First-principles data

r²SCAN gives SrAgAu (space group C2/m) a C$_{11}$ of 85.5 GPa, a C$_{12}$ of 44.3 GPa, a C$_{13}$ of 37.6 GPa, a C$_{22}$ of 96.9 GPa, a C$_{23}$ of 50.0 GPa and a C$_{33}$ of 70.7 GPa.
r²SCAN predicts that Sn$_{2}$FeSr$_{3}$O$_{9}$ (space group P$\bar{3}$m1, #164) has a Curie temperature of 281 K, a magnetic transition temperature (MFA) of 461 K, a Curie–Weiss θ of 461 K and a magnon energy bandwidth of 92 meV.
r2SCAN+U shifted to the HSE06 gap predicts that monoclinic CoBa$_{2}$Si$_{2}$O$_{7}$ has a lowest photon energy with direct absorption coefficient α$_{dir}$ ≥ 1 μm⁻¹ of 4.80 eV, a calculated absorption onset relative to the band gap of 0.06 eV, a lowest photon energy with direct absorption coefficient α$_{dir}$ ≥ 10 μm⁻¹ of 6.55 eV, a direct contribution to the absorption coefficient at 589 nm of 0.00 per μm and an ideal solar cell efficiency for a 0.5 μm thick absorber with direct absorption only of 0.0 %.
HSE predicts that BaPt(CN)$_{4}$·4H$_{2}$O (space group C2/c, #15) has a calculated bandgap of 2.02 eV.
r²SCAN predicts that GaNb$_{5}$Ta$_{2}$ (space group I4/mmm, #139) has an atomic volume of 17.8 Å³/atom.
r²SCAN gives ZrCo4Au (space group F-43m) a N(E$_{F}$) of 1.01 per eV per atom.
HSE gives YTb$_{3}$Tl$_{4}$S$_{8}$ (space group R$\bar{3}$m, #166) (remark: 4f levels left out) a calculated band gap with SOC of 1.97 eV.
r²SCAN predicts that PaCa$_{5}$N$_{5}$ (space group C2/m, #12) has a density of states at the Fermi level with spin-orbit coupling of 0.04 per eV per atom.
r2SCAN+U predicts that Li4MnCr3O8 (space group C2/m) has a m$_{e}$* of 4.10 mₑ.
r²SCAN gives Au$_{4}$Sr$_{2}$Ge$_{3}$Si (space group P$\bar{4}$m2, #115) an unscreened intraband plasma energy of 5.05 eV, a lowest unscreened intraband plasma energy over electric-field directions of 4.11 eV, an energy of the lowest plasmon mode of 12.87 eV, a −Re(ε)/Im(ε) at a wavelength of 633 nm of 0.41, a total solar absorptance of an opaque surface of 38 % and a visible light transmission (VLT) through a 10 nm film of 36 %.
r²SCAN predicts that CaAgSb (space group P-62m) has a mean Bader atomic volume of calcium of 14.7 Å3, a mean Bader atomic volume of silver of 23.6 Å3 and a mean Bader atomic volume of antimony of 36.1 Å3.
r2SCAN+rVV10 predicts that PuAgCsS$_{3}$ (space group Cmcm, #63) has an atomic volume of 27.0 Å³/atom.
HSE predicts that C$_{6}$H$_{6}$MnO$_{6}$S (space group Pnma, #62) has a calculated E$_{g}$ (direct) of 3.03 eV.
r²SCAN gives Pd$_{12}$Zr$_{3}$Sc (space group P4/mmm, #123) a real relative permittivity (n² − k²) at 633 nm of 34 and an imaginary part of the dielectric constant at a wavelength of 633 nm of 40.
r2SCAN+rVV10 predicts that Bi$_{3}$In$_{12}$Sb (space group P4/mmm, #123) has a calculated bandgap of 0.00 eV.
r²SCAN gives Y$_{13}$La$_{3}$O$_{24}$ (space group P1, #1) a shear elastic modulus of 59.0 GPa, a Young modulus of 155 GPa, a Poisson's ratio ν of 0.32, a crystallographic density D$_{x}$ of 5.22 g cm⁻³, a hydrostatic bulk modulus of 141 GPa and a universal anisotropic index of 0.12.
HSE predicts that 1T-MnLi$_{2}$O$_{2}$ has a calculated bandgap of 4.32 eV.
r2SCAN+rVV10 predicts that chalcopyrite LiGaTe2 (space group I-42d) has a ratio of bulk to shear moduli (K/G) of 2.20, a longitudinal acoustic velocity of 3.29 km/s, a transverse wave speed c$_{T}$ of 1.75 km/s, a Debye velocity of 1.96 km/s, a Debye temperature of 188 K and a minimum lattice contribution to the thermal conductivity of 0.40 W m⁻¹ K⁻¹.
r2SCAN+rVV10 predicts that C$_{6}$H$_{10}$S (space group C2/c, #15) has an average C Bader charge of -0.08 e, an average H Bader charge of 0.05 e and an average S Bader charge of -0.03 e.
r2SCAN+rVV10 predicts that YbTl$_{3}$Se$_{3}$ (space group P2$_{1}$/m, #11) has a closest Yb–Se contact distance of 2.82 Å and a closest Tl–Se contact distance of 3.00 Å.
r2SCAN+rVV10 predicts that LiNaCs$_{2}$Te$_{2}$ (space group Ibam, #72) has an energy offset between the first and second valence bands of 0.00 eV.
r2SCAN+rVV10 predicts that C$_{32}$H$_{24}$N$_{2}$O$_{14}$Rh$_{2}$ (space group P$\bar{1}$, #2) has a 2p-projected electron count per C site in the occupied bands of 2.6, a normalized first moment of the occupied C 2p projected density of states about the VBM of -5.66 eV, a 2p-projected electron count per O site in the occupied bands of 4.2 and a normalized first moment of the occupied O 2p projected density of states about the VBM of -5.87 eV.
r2SCAN+rVV10 predicts that C$_{8}$H$_{6}$BrN (space group P$\bar{1}$, #2) has a m$_{e}$* (15° from [11$\bar{1}$]) of 1.8 mₑ, a m$_{e}$* (9° from [011]) of 5.5 mₑ and a m$_{e}$* (16° from [1$\bar{1}$0]) of 8.1 mₑ.
r²SCAN gives AlZr$_{4}$Si (space group I422, #97) a 4d-projected electron count per Zr site in the occupied bands of 3.1, a centre of gravity of the occupied Zr 4d states with respect to the Fermi energy of -1.19 eV, a 3p-projected electron count per Al site in the occupied bands of 2.4, a centre of gravity of the occupied Al 3p states with respect to the Fermi energy of -2.06 eV, a 3p-projected electron count per Si site in the occupied bands of 3.1 and a centre of gravity of the occupied Si 3p states with respect to the Fermi energy of -2.61 eV.